First-principles data

reaction MoH2(EtCp)2* + O* → MoH2(cyclo[C(CH2CH2)CHCHCHCH])(EtCp)* + OH* on Mo(110) precovered with 9.1 O per nm², cell cross-section 1.75 nm^2 by optB88-vdW//rev-vdW-DF2 (remark: the same calculation in rev-vdW-DF2 missed its lab check on clean surfaces' barriers; an adsorbate's ring lies on the surface, and has nearly left its metal) → activation barrier from the separately adsorbed reactants 2.57 eV
step in which adsorbed Al(CH3)2ClF and adsorbed RuF4 react to give adsorbed Ru(CH3)F4 and adsorbed Al(CH3)ClF on Al/Ru-terminated RuAl(110) by optB88-vdW//rev-vdW-DF2 (remark: the same calculation in rev-vdW-DF2 missed its lab check; an adsorbate has partly split; only an estimate, as no saddle converged; further bonds break past the saddle) → activation barrier from the separately adsorbed reactants 1.09 eV
the reaction cod* + O* → cyclo[CCH2CH2CHCHCH2CH2CH]* + OH* on Rh(100), cod: 1,5-cyclooctadiene by optB88-vdW//rev-vdW-DF2 (remark: the same calculation in rev-vdW-DF2 missed its lab check) → activation barrier from the separately adsorbed reactants 0.93 eV
reaction Hf(CH3)(NH2)Cp2* + H* → Hf(NH2)Cp2* + CH4* on Hf/N-terminated HfN(100) by RPBE//rev-vdW-DF2 → activation barrier from the separately adsorbed reactants 1.28 eV
the reaction Ru(acac)2(CO)2* + H* → Ru(acac)(CO)2* + Hacac* on Ru(10-15), Hacac: acetylacetone (enol), acac: acetylacetonate by RPBE//rev-vdW-DF2 (remark: a lower path, on which other bonds change too, may exist; the barrier may be far too high, as the path may not begin at the reactant's lowest pose; only an estimate, as no saddle converged) → activation barrier from the separately adsorbed reactants 1.21 eV
the reaction Ir(EtCp)(cod)* + O* → Ir(EtCp)* + cyclo[CH(O)CH2CH2CHCHCH2CH2CH]* on Ir(111) precovered with 5.0 O per nm², 1.61 nm² cell, cod: 1,5-cyclooctadiene by RPBE//rev-vdW-DF2 (remark: DFT didn't follow the whole path) → activation barrier from the separately adsorbed reactants 2.47 eV